DFT results

crystal & space group & functional & remark & formation energy [eV atom⁻¹] \\
\hline
monoclinic ordered In$_{0.2}$Ga$_{0.8}$N & Cm, No. 8 & MACE-MPA-0 (machine-learned potential) & - & -0.39 \\
cubic Rh$_{3}$Ga & Fm$\bar{3}$m, No. 225 & DFT-LDA & doubtful & -0.12 \\
hexagonal BaBi & P6$_{3}$/mmc, No. 194 & PBEsol+D3 & doubtful: it includes the strain energy of another functional's geometry & -0.86 \\
Bi2Sn3As6 & R3m & vdW-DF-cx & doubtful: it includes the strain energy of another functional's geometry & -0.05 \\
Fe2PtNiN & P4/mmm & rVV10 & - & -0.12 \\
Cd3STe2 & Imm2 & DFT-LDA & doubtful: it includes the strain energy of another functional's geometry & -0.42 \\
orthorhombic BiAsTe & Pnma, No. 62 & HSE & doubtful: it includes the strain energy of another functional's geometry & -0.05 \\
monoclinic Mg$_{2}$Hg$_{5}$S$_{5}$Se$_{2}$ & Cm, No. 8 & PET-OMat-S (machine-learned potential) & - & -0.49 \\